Simulation summary

| compound | space group | system | method | formation energy (EF = Eg/2) [eV] |
|---|---|---|---|---|
| AgCuHgS4Si | I-4 | Al(Si) center, optimal growth conditions for forming the defect | r2SCAN with HSE06 band edges | 0.57 |